compound  system  functional  remark  thermodynamic threshold energy at 0 K [eV]
formation of the TiH⁺/O⁻ ion pair in electron collisions with free Ti(O)H molecules  -  PBE0-D3(BJ)//ωB97X-D3(BJ)  not checked against measurements  12.08
gas-phase ionizing electron–CH2(SiCl3)2 collision yielding Cl + SiCl3CH2SiCl2⁺ + 2e with the ion in a rearranged structure  parent molecule: bis(trichlorosilyl)methane  ωB97M-V//ωB97X-D3(BJ)  not checked against measurements  11.42
gas-phase dissociative electron attachment e⁻ + c-C3F6O → C3F5O⁻ (SMILES FC(F)(F)[C]1OC1(F)F) + F  parent molecule: hexafluoropropylene oxide  ωB97M-V//ωB97X-D3(BJ)  not checked against measurements  2.42
formation of the MoF5⁺/F⁻ ion pair in electron collisions with free MoF6 molecules  -  r2SCAN-D4//ωB97X-D3(BJ)  not checked against measurements  10.56
gas-phase DEA channel SiF3(NCO) + e⁻ → SiF3 + NCO⁻  -  r2SCAN-D4//ωB97X-D3(BJ)  not checked against measurements  1.92
gas-phase dissociative ionization e⁻ + MgCl(SMe) → MgCl⁺ + SMe + 2 e⁻  -  B2GP-PLYP-D3(BJ)//ωB97X-D3(BJ)  not checked against measurements  10.87
AsO(g) + e⁻ → As⁻(g) + O(g)  -  r2SCAN-D4//ωB97X-D3(BJ)  not checked against measurements  4.11
the gas-phase dissociative electron attachment e⁻ + WCl2 → WCl + Cl⁻  -  r2SCAN-D4//ωB97X-D3(BJ)  not checked against measurements; a ground state's spin is unsure  0.98
gas-phase dissociative electron attachment e⁻ + Si(OMe)3(OPh) → Si(OMe)2(OPh) + OCH3⁻  -  r2SCAN-D4//ωB97X-D3(BJ)  not checked against measurements  3.58
gas-phase dissociative ionization e⁻ + W(tBu)Cl5 → WCl5⁺ + tBu + 2 e⁻  -  ωB97M-V//ωB97X-D3(BJ)  not checked against measurements  9.28
gas-phase dissociative ionization e⁻ + Si(SiMe3)Cl2 → Si(SiMe3)Cl⁺ + Cl + 2 e⁻  -  r2SCAN-D4//ωB97X-D3(BJ)  not checked against measurements  11.18
gas-phase ion-pair formation e⁻ + HfCp(OH) → HfCp⁺ + OH⁻ + e⁻  -  r2SCAN-D4//ωB97X-D3(BJ)  not checked against measurements; a ground state's spin is unsure  9.99
the gas-phase dissociative ionization e⁻ + MnH(CO)5 → MnH(CO)4 + CO⁺ + 2 e⁻  -  PBE0-D3(BJ)//ωB97X-D3(BJ)  not checked against measurements  15.92
the gas-phase dissociative ionization e⁻ + MoOCl(OtBu) → MoCl(OtBu) + O⁺ + 2 e⁻  -  PBE0-D3(BJ)//ωB97X-D3(BJ)  not checked against measurements  20.35
the gas-phase dissociative ionization e⁻ + In(hfac) → In + hfac⁺ (rearranged) + 2 e⁻  hfac: hexafluoroacetylacetonato  ωB97M-V//ωB97X-D3(BJ)  not checked against measurements  14.22
reaction CHF2OCH3(g) + e⁻ → CHF2OCH2⁻(g) + H(g)  parent molecule: difluoromethyl methyl ether  ωB97M-V//ωB97X-D3(BJ)  not checked against measurements  3.42
H⁺ fragment ion production via e⁻ + RuH(PF3) → Ru(PF3) + H⁺ + 2e⁻ in the gas phase  -  r2SCAN-D4//ωB97X-D3(BJ)  not checked against measurements  16.47
gas-phase electron-impact dissociative ionization e + SiHF2Br → SiHF2⁺ + Br + 2e  -  r2SCAN-D4//ωB97X-D3(BJ)  not checked against measurements  12.70
TiBr(g) + e⁻ → Ti⁻(g) + Br(g)  -  B2GP-PLYP-D3(BJ)//ωB97X-D3(BJ)  not checked against measurements; includes a large, rough spin-orbit shift  3.77
gas-phase dissociative ionization e⁻ + La(OMe)2 → La(OMe)⁺ + OCH3 + 2 e⁻  -  B2GP-PLYP-D3(BJ)//ωB97X-D3(BJ)  not checked against measurements  10.03
gas-phase dissociative ionization e⁻ + SiH2(NsBu2) → SiH(NsBu2) + H⁺ + 2 e⁻  -  r2SCAN-D4//ωB97X-D3(BJ)  not checked against measurements  15.95
gas-phase dissociative ionization e⁻ + Mo(NtBu) → Mo⁺ + NtBu + 2 e⁻  -  r2SCAN-D4//ωB97X-D3(BJ)  not checked against measurements; a ground state's spin is unsure  10.34
dissociative electron capture by gaseous Ru(C2H4)(CO)2 to form the Ru(C2H4)(CO)⁻ anion and neutral CO  -  ωB97M-V//ωB97X-D3(BJ)  not checked against measurements  0.62
gas-phase ionizing electron–W(CF3)F5 collision yielding F + W(CF3)F4⁺ + 2e with the ion in a rearranged structure  -  PBE0-D3(BJ)//ωB97X-D3(BJ)  not checked against measurements  13.28